First-principles data

tetragonal Pd4PtAg4 (No. 139); MACE-MPA-0 (machine-learned potential); volume: 16.5 Å³/atom
tetragonal Cd2SnGeAs4 (No. 82); r²SCAN; volume: 26.8 Å³/atom
tetragonal Sr3STe2 (No. 139); PET-OMat-S (machine-learned potential); volume: 34.7 Å³/atom
orthorhombic MgZnHg2SeTe3 (No. 25); GGA-PBEsol; volume: 30.9 Å³/atom
monoclinic AgAl7 (No. 10); SG4; volume: 16.2 Å³/atom
stannite Cu2ZnSiTe4 (I-42m), -2.4% biaxial strain in the (100) plane; GGA-PBEsol; volume: 25.4 Å³/atom
rhombohedral Ti2AuC (No. 160); r2SCAN+SOC; volume: 13.8 Å³/atom
rhombohedral Mg2Zn2S3Te (No. 160); HSE06; volume: 23.6 Å³/atom
trigonal CdSn2Se3 (No. 164); SCAN+rVV10; volume: 25.6 Å³/atom
orthorhombic LaYPt2 (No. 38); GGA-PBEsol; volume: 22.9 Å³/atom
PdSnSb (F-43m); sX-LDA; volume: 22.4 Å³/atom
Fe3CoPd2 (P4/mmm); r²SCAN; volume: 13.0 Å³/atom